According to r2SCAN, CaTi2N3 (space group Immm) has an energy of formation of -1.71 eV/atom. At the r2SCAN level, ZrNb3C4 (space group Cmmm) shows an energy of formation of -0.74 eV/atom. According to r2SCAN, tetragonal LaSeF has an energy of formation of -3.34 eV/atom. According to r2SCAN+D4, uzonite (As4S5) has an energy of formation of -0.16 eV/atom. According to r2SCAN, Y5ThN6 (space group C2/m) has an energy of formation of -1.93 eV/atom. At the r2SCAN level, MgP2 (space group P41212) shows an energy of formation of -0.48 eV/atom. According to PBEsol, Ti6Si2B (space group P-62m) has an energy of formation of -0.70 eV/atom. At the r2SCAN+U level, CoAl3O6 (space group R3) shows an energy of formation of -2.83 eV/atom. At the r2SCAN+rVV10 level, SbN (space group Pnma) (no spin) shows an energy of formation of 0.31 eV/atom. At the HSE06 level, Sr2SbCl (space group R-3m) shows an energy of formation of -1.69 eV/atom. At the r2SCAN level, Sc6Sb5Se (space group C2/m) shows an energy of formation of -1.24 eV/atom. According to r2SCAN+U, kagome-staircase Ni3V2O8 has an energy of formation of -1.90 eV/atom. At the HSE06 level, AgZnGaTe3 (space group C2221) shows an energy of formation of -0.47 eV/atom. At the r2SCAN+rVV10 level, AlSiCN (space group P3m1) shows an energy of formation of -0.96 eV/atom. According to r2SCAN+D4, ScBr (space group R-3m) has an energy of formation of -1.33 eV/atom. At the r2SCAN level, Na3Ga3Te2O12 (space group Ia-3d) shows an energy of formation of -1.75 eV/atom. According to r2SCAN+rVV10, AgAu2InSb2 (space group Cmcm) has an energy of formation of -0.03 eV/atom. At the r2SCANh level, SrMg2P2 (space group P-3m1) shows an energy of formation of -1.17 eV/atom. At the r2SCAN+rVV10 level, michenerite (BiPdTe) shows an energy of formation of -0.36 eV/atom. At the r2SCAN level, Li2In3SbO8 (space group P4332) shows an energy of formation of -1.87 eV/atom. At the r2SCAN+rVV10 level, CuGe3S8F48 (space group C2/m) shows an energy of formation of -1.98 eV/atom. According to r2SCAN, Pd4Cu5Ge (space group P-1) has an energy of formation of -0.21 eV/atom. According to r2SCAN, Pm16MoSe7O48 (space group P-1) has an energy of formation of -2.57 eV/atom. At the r2SCAN+rVV10 level, BaLaBi2S6 (space group P21/c) shows an energy of formation of -1.42 eV/atom.